Simulation summary

Within PBE, W2Ta2CN3 in Fmm2 is found to have a volume per atom of 10.7 Å3/atom.